* La6GeTe3S2 (C2/m), (010) surface, 6.4 Å film: r²SCAN+D3(BJ)-ATM+SOC WF 2.45 eV